| Crystal | Symmetry | System | Method | Remark | Result |
|---|---|---|---|---|---|
| the gas-phase reaction ZrF(OH)3 → ZrF(OH)2 + OH | - | - | PBE0-D3(BJ) | not checked against measurements | bond strength as the dissociation enthalpy at T = 298 K 511.6 kJ mol⁻¹; reaction entropy at 298 K and 1 bar 145 J/(mol K) |
| thermal ALD of Ru on Ru(0001) from Ru(tmm)(CO)3, then H2O | - | doses: 10 Pa for 2 s then 100 Pa for 10 s, with 5 s purges, tmm: trimethylenemethane | a mean-field microkinetic model on rev-vdW-DF2 (worse than guessing on published processes) | this model missed its lab check; the model has no sink for the precursor's carbon, so any that stays limits growth; no growth of Ru, with solid C favoured; that may be false, as this functional puts deposition too far uphill | net Ru GPC at 100 °C 0.00 atoms/nm²; net Ru GPC at 200 °C 0.00 atoms/nm² |
| H/Si(001)-(2×1) | - | reaction Si2H6(g) + H* → SiH3* + SiH4(g) (exchange with a surface group; the molecule's Si atom gives one of its own H atoms to the leaving group, and takes the surface's) at a surface Ge atom next to Si, 2.36 nm² cell | r2SCAN+rVV10 | - | lower bound on the TS imaginary frequency 118 cm-1 |
| Re(0001) + 1.0 O nm⁻² (terrace) | - | etch step *ReO2 + *O → ReO3(g) (the Re is an adatom, and takes O from the terrace), 1.05 nm² cell | r2SCAN+rVV10 | not checked against measurements | reaction energy to the adsorbed products, before desorption 0.81 eV; ΔEr to the lowest-energy adsorbed product found 0.76 eV |
| the reaction SiClN(CH3)2* → SiN(CH3)2* + Cl* on Si-terminated PtSi(011) (axes b < a < c) | - | - | rev-vdW-DF2 | - | transition-state Si–Cl bond length for the bond being broken 2.54 Å; ν‡ (magnitude of the imaginary frequency, fixed slab) 56 cm-1; Bader charge on the adsorbate in the transition state (net) 0.10 e; ZPVE correction to the forward barrier height -0.05 eV |
| gaseous trifluoroacetylacetone (enol) (Htfac) | - | O atom (bonded to C; accepting an H bond from O), isolated molecule | r2SCAN+rVV10 | - | d(O–C) 1.24 Å; H-to-acceptor distance in the hydrogen bond received from oxygen 1.55 Å |
| amorphous mixed oxide of indium, gallium and zinc in the atomic proportions 4:1:1 | - | Ga atom (bonded to 5 O; 3.42 Å from the defect) at an O vacancy (charge +2; the missing O was bonded to 2 In and 2 Ga; nearest metals Ga at 2.2 Å, In at 2.3 Å, In at 2.5 Å, Ga at 2.8 Å and Zn at 3.3 Å) | LAK on r2SCAN geometries | such values missed their lab check; a learned potential made the glass; includes a lasting rearrangement of the glass; the sign means little, as η is near 1 | ⁷¹Ga quadrupolar coupling constant C_Q 17.1 MHz |
| the gas-phase dissociative electron attachment e⁻ + Ni(MeCp)H → NiH⁻ + MeCp | - | - | ωB97M-V//ωB97X-D3(BJ) | not checked against measurements; a ground state's spin is unsure | 0 K thermochemical limit for the reaction 2.30 eV |
| α-cristobalite SiO₂ (101) with silanol number αOH = 4.9 nm⁻² (single silanols) | - | Al atom (in AlCl3; bonded to 3 Cl, and to O of the surface; one of 2 alike) of reacted Al2Cl6 (split into 2 × AlCl3 (on O)), coverage 0.61 per nm² | r2SCAN ΔSCF on r2SCAN+rVV10 geometries | its lab check passed, but had no case like this; its calibration, in a metal, may not carry over; other products may be lower | Al 2p3/2 core-level binding energy (CLBE, from the surface's pre-adsorption vacuum level, aligned to one measured peak) 80.77 eV |
| Pca2₁ HfO₂ with 6.25% Al on cation sites, compensated by vacancies on 1.56% of O sites | - | (001) film at +2% biaxial strain, one quasi-random Hf30Al2O63 cell, single domain, axis 1 the long one and 3 along the polarization as counted from fluorite | r2SCAN+rVV10 | not checked against measurements | C11 228 GPa; C22 365 GPa; C33 372 GPa; C23 118 GPa; C13 71 GPa; C12 66 GPa |
| the reaction CH3CH2CH2CH2* → CH3CH2CH2CH* + H* on Ni/Si-terminated NiSi(111) | - | - | rev-vdW-DF2 | not checked against measurements | energy of reaction with all species adsorbed separately 0.12 eV |
| single ruthenium adatom at an A-type step, with its square microfacet, on Ir(111) | - | - | r2SCAN+rVV10 | functionals disagree on its spin | step-foot site energy referenced to the terrace -1.497 eV |
| HF₂⁻-mediated Si–Ge bond scission in the SiGe model cluster Si(GeH₃)₂(OH)-GeH₃ in water | - | 3 further explicit waters, etchant at 1 mol/L, associative path | ωB97M-V/SMD//B3LYP-D4 | this method missed its lab check; in ωB97M-V/SMD it lies below a neighboring minimum, so is no barrier from that side | ΔG(TS3, H transfer) vs. separated reactants at 25 °C 59.1 kJ mol⁻¹ |
| transition state of carbon in-diffusion at the (110) surface of tungsten | - | 1.8 C atoms/nm², between its most stable site on the surface and that up to 2.15 Å deep | rev-vdW-DF2 | - | wavenumber ν̃ of the lower of two localised C modes across the path in a static lattice 605 cm-1; higher of the two C vibrational frequencies perpendicular to the path (host atoms fixed) 695 cm-1 |
| cation-codoped polar orthorhombic HfO₂ containing Ga (12.5% of cation sites) and Nb (12.5% of cation sites) | - | stress-free, one quasi-random Hf24Ga4Nb4O64 cell, single domain, axis 1 the long one and 3 along the polarization as counted from fluorite | GGA-PBEsol | not checked against measurements; uncertain, as one strain is very soft | piezoelectric charge coefficient (d31) -11.7 pm/V; piezoelectric charge coefficient (d32) -2.2 pm/V; piezoelectric charge coefficient (d15) -9.4 pm/V; piezoelectric charge coefficient (d24) 11.6 pm/V |
| wurtzite GaN | P63mc | Mg on Ga's site next to Sc on Ga's site, charge -1, Cs symmetry, local vibrational mode: the highest of 3, in a phonon gap | PBEsol at r2SCAN's lattice | its lab check passed, but had no case like this | vibrational frequency in the harmonic approximation 369 cm-1 |
| amorphous InGaZnO4 of low density (5.53 g/cm³) | - | 12 O atoms (those within 4 Å of the defect) at interstitial H (charge -1; as H on metal; nearest metals Zn at 1.7 Å, In at 1.9 Å, Zn at 2.9 Å, In at 2.9 Å and In at 3.4 Å) | r²SCAN | not checked against measurements; a learned potential made the glass; usually not the lowest form at this charge; without the cell's charged background, about 0.2 eV higher per unit of positive charge | mean initial-state ΔEB(O 1s) relative to the same atoms with no defect -0.16 eV |
| OH-terminated amorphous TiO₂ (4.1 OH nm⁻²) | - | reaction [C4H9S]* + TiCl4 → Cl* + [C4H9S]TiCl3 at a full inhibitor layer of butanethiol (bound by BuSH + OH* → C4H9S* + H2O; 2.7 per nm²), 1.46 nm² cell | ωB97M-V//r2SCAN+rVV10 | not checked against measurements; in the adsorbed product the ligand only bridges to the surface; one patch of a glass that a learned potential made | ΔE, separated reactants → adsorbed products -1.14 eV |
| α-Si₃N₄ | - | substitutional Sc on the Si site, on the 6c site with 4 N neighbours at a mean 1.74 Å | r²SCAN | this charge state isn't settled; may be far off, from a poor partition | Bader charge on Sc for defect charge state q = -3 1.91 e |
| elementary step NH₃* + Cl* ⟶ NH₂* + HCl* on Al-terminated γ-phase TiAl(110) | - | - | r2SCAN+rVV10//rev-vdW-DF2 | not checked against measurements; the slab's lower magnetic state isn't used | energy of reaction with all species adsorbed separately 1.04 eV |
| amorphous mixed oxide of indium, gallium and zinc in the atomic proportions 1:3:2 | - | O atom (bonded to 3 Ga and 1 Zn; to 3 Ga without the defect; 2.60 Å from the defect) at an O vacancy holding two H (charge 0; as two H on metals; the missing O was bonded to 1 Ga and 3 Zn; nearest metals Ga at 1.8 Å, Zn at 2.0 Å, Zn at 2.2 Å, Zn at 2.2 Å and Ga at 3.0 Å) | LAK on r2SCAN geometries | such values missed their lab check; a learned potential made the glass; the sign means little, as η is near 1 | ¹⁷O quadrupolar coupling constant C_Q -2.69 MHz |
| MoSi₂ | I4/mmm, no. 139 | randomly placed Si vacancies, 12.2 per 100 lattice sites, or 18% of the Si sites, atoms at rest, averaged over directions | LDA + Kubo-Greenwood on PBEsol geometries | not checked against measurements; over 15% unsure, as the sampled cells differ; the host has few or slow carriers, so it may be off severalfold; the lattice partly rebuilt itself on relaxing; a cell changed shape, which a film might not allow; not fully relaxed | ρ_res 243 uOhm cm; concentration-normalised residual resistivity of the defects 20 μΩ cm per % of sites |
| Cu₂O(100) with bridging OH at an areal density of 5.6/nm², standing in for copper's native oxide | - | reaction OH* + EtOH → OEt* + H2O (EtOH = ethanol), 1.43 nm² cell | rev-vdW-DF2//r2SCAN+rVV10 | not checked against measurements | ΔE, separated reactants → adsorbed products -0.52 eV; energy of the separated products relative to the separated reactants -0.14 eV; by-product desorption energy 0.38 eV |
| (111) surface of silicon with every outermost atom terminated by a single hydrogen atom | - | etch step (*Si)3Si(NH2) + HF(g) → (*Si)2SiF(NH2) + *SiH (HF breaking the Si-Si back bond), 1.15 nm² cell | HSE06-D3(BJ)//r2SCAN+rVV10 with a CCSD(T) cluster correction | r2SCAN+rVV10 missed its lab check on barriers | activation energy from the adsorbed state 2.28 eV; transition state energy ETS referenced to the free reactants 1.84 eV; reverse activation energy 2.16 eV |